Calculated properties

r2SCAN+rVV10 gives trigonal PbCdSnS3(11-20) (No. 156) (d_slab = 4.0 Å) a surface energy per unit area of 0.27 J/m2.

DFT-PBEsol predicts that monoclinic RbO3(001) (No. 14) (d_slab = 11.2 Å) has a surface energy per unit area of 0.07 J/m2.

PET-MAD-S 1.6 (machine-learned potential) gives tetragonal Zr8Cu(001) (No. 139) (d_slab = 6.3 Å) a surface energy per unit area of 1.61 J/m2.

PET-OMat-S (machine-learned potential) predicts that rhombohedral ordered Mg0.25Cd0.25Zn0.5Te(11-20) (No. 160) (d_slab = 8.8 Å) has a surface energy per unit area of 0.21 J/m2.

DFT-HSE06 gives tetragonal Ti3MoCu2(110) (No. 123) (d_slab = 4.4 Å) (remark: doubtful: it includes the strain energy of another functional's geometry) a surface energy per unit area of 2.02 J/m2.

DFT-PBEsol gives monoclinic MoAs2(110) (No. 12) (d_slab = 12.1 Å) a surface energy per unit area of 1.30 J/m2.

DFT-r2SCAN predicts that monoclinic Ru3Co2Ni2(010) (No. 8) (d_slab = 5.1 Å) (remark: doubtful: it includes the strain energy of another functional's geometry) has a surface energy per unit area of 2.57 J/m2.

DFT-r2SCAN gives tetragonal Zn2OS(110) (No. 122) (d_slab = 5.2 Å) a surface energy per unit area of 0.71 J/m2.

r2SCAN+SOC gives the (110) surface of Y3PdZn2 (P4/mmm) (7.5 Å film) a surface energy per unit area of 1.19 J/m2.

DFT-HSE06 gives cubic Y6Al2O(111) (No. 225) (d_slab = 16.4 Å) (remark: doubtful: it includes the strain energy of another functional's geometry) a surface energy per unit area of 1.11 J/m2.

PET-MAD-S 1.6 (machine-learned potential) predicts that monoclinic Ag2PbBr4(110) (No. 12) (d_slab = 8.5 Å) has a surface energy per unit area of 0.15 J/m2.

HISS gives monoclinic In2S3(010) (No. 11) (d_slab = 13.6 Å) (remark: doubtful: it includes the strain energy of another functional's geometry) a surface energy per unit area of 0.37 J/m2.

rVV10+SOC predicts that orthorhombic RuFeSi(100) (No. 63) (d_slab = 5.7 Å) (remark: doubtful: it includes the strain energy of another functional's geometry) has a surface energy per unit area of 2.51 J/m2.

DFT-PBEsol predicts that cubic Fe2CoAl(110) (No. 216) (d_slab = 9.9 Å) has a surface energy per unit area of 2.59 J/m2.

EAM (force field) predicts that orthorhombic NiAu5Cu6(010) (No. 65) (d_slab = 17.5 Å) has a surface energy per unit area of 1.36 J/m2.

PET-OMat-S (machine-learned potential) predicts that the (110) surface of VAu3 (P4/nmm) (8.8 Å film) has a surface energy per unit area of 1.07 J/m2.